Calculated properties

1. GaAlPAs (Pmm2), -2.4% uniaxial strain along [010], other dimensions held: GW (G0W0@PBE) calculated energy band gap 1.59 eV
2. cubic K₄S₄Sn (P-43m): PBEsol0 calculated energy band gap 3.51 eV